When monoclinic ZnCu2GeSTe3 (Cm) (+2.4% isotropic strain within the (001) plane) is calculated with HSE06 (remark: doubtful), the calculated band gap is 0.45 eV.
When Sn3Si3N8 (C2) (+1.5% uniaxial strain along [001]) is calculated with evGW0@r²SCAN, the calculated band gap is 2.97 eV.
When monoclinic SnZnPb2Te4 (P2/m) (using the Pb2CdSnTe4 cell parameters) is calculated with r2SCAN, the density of states within about 0.2 eV of the Fermi level is 0.118 states/eV per atom.
We ran mBEEF on HgAl4As4Se (R3m) and found that its calculated smallest direct gap is 1.547 eV.
When rhombohedral Zr4C2PO (R-3m) is calculated with SG4, the density of states within about 0.2 eV of the Fermi level is 0.333 states/eV per atom.
We ran rev-vdW-DF2 on Se (C2221) (-2% uniaxial strain along [010]) and found that its mean electron mass is 1.03 electron masses.
When monoclinic Ni4Pt3Co (C2/m) is calculated with r2SCAN, the energy of formation is -0.07 eV per atom.
We ran PBEsol on tetragonal CuPt4Ni3 (P4/mmm) and found that its elastic constant C13 is 201.5 GPa, its elastic constant C33 is 296.4 GPa, its elastic constant C44 is 127.2 GPa, its largest spin moment on one atom is 0.722 μB, its Poisson's ratio (Hill average) is 0.327 and its longitudinal speed of sound in a polycrystal is 4.779 km/s.
We ran PBEsol+D3(BJ) on orthorhombic Mg2Ba2SiGe (Pmc21) (remark: doubtful: it includes the strain energy of another functional's geometry) and found that its energy of formation is -0.56 eV per atom.
We ran PBEsol on rhombohedral AlCoBa2 (R3m) (remark: without LO-TO splitting) and found that its top optical phonon is 289 cm⁻¹.
When tetragonal Cr5V3 (P4/mmm) (+2% isotropic strain within the (110) plane) is calculated with r2SCAN, the density of states within about 0.2 eV of the Fermi level is 0.607 states/eV per atom and the mean in-plane stress, positive in tension is 6.434 GPa.
We ran EAM (force field) on TiTa2W6 (P-31m) and found that its shear modulus (Hill average) is 113.5 GPa, its Young's modulus (Hill average) is 294.3 GPa, its elastic constant C11 is 405.5 GPa, its elastic constant C12 is 165.6 GPa, its elastic constant C13 is 153.9 GPa and its elastic constant C33 is 416.8 GPa.
We ran r2SCAN on monoclinic Tl5Br4I (C2/m) (under biaxial strain of +3% in the (001) plane, other dimensions fixed) (remark: doubtful) and found that its hole mass (harmonic mean over directions) is 0.494 m_e.
We ran rVV10 on monoclinic C4H9NO4S (Pc) and found that its mean electron mass is 2.50 electron masses.
We ran r2SCAN on rhombohedral MoW4Ta2 (R-3m) (uniaxial strain ε = +1.2% along [0001]) and found that its volume is 16.5 Å³ per atom.
We ran HSE06 on BaHg2P2 (P-3m1) (remark: doubtful: it includes the strain energy of another functional's geometry) and found that its energy of formation is -0.46 eV per atom.
We ran r²SCAN+rVV10 on trigonal Cu2AgCo3 (P3m1) (remark: doubtful: it includes the strain energy of another functional's geometry) and found that its energy of formation is 0.22 eV per atom.
We ran r²SCAN+rVV10 on orthorhombic VMo3Se8 (Pmm2) and found that its density of states within about 0.4 eV of the Fermi level is 0.326 states/eV per atom, its shear modulus (Hill average) is 32.63 GPa, its Young's modulus (Hill average) is 80.29 GPa and its Poisson's ratio (Hill average) is 0.231.
When tetragonal AlInIr2Ti2Mg2 (P-4m2) (under biaxial strain of +1% in the (001) plane, other dimensions fixed) is calculated with PBEsol (remark: doubtful), the mean electron mass is 1.68 electron masses.
When rhombohedral BiCd2AcO6 (R3) (-3.6% isotropic strain within the (0001) plane) is calculated with mBJ (remark: doubtful), the hole mass (harmonic mean over directions) is 3.640 m_e.
We ran r2SCAN on GaVO4 (Cmmm) (on the lattice of GaTaO4) and found that its shear modulus (Hill average) is 84.09 GPa, its Young's modulus (Hill average) is 204.9 GPa, its Poisson's ratio (Hill average) is 0.218, its longitudinal speed of sound in a polycrystal is 7.041 km/s and its transverse speed of sound in a polycrystal is 4.228 km/s.
We ran LDA on orthorhombic InSe (Pnnm) and found that its volume is 24.9 Å³ per atom.
When Hf4NiGaN2 (P-6m2) is calculated with optB88-vdW, the density of states within about 0.2 eV of the Fermi level is 0.623 states/eV per atom.
We ran r2SCAN on rhombohedral Sc6C3N2 (R-3m) and found that its bulk modulus is 124 GPa.